Simulation summary

DFT (PBEsol) predicts that CsK2Au3Br6 in C2/m has a heat of formation of -1.0 eV per atom.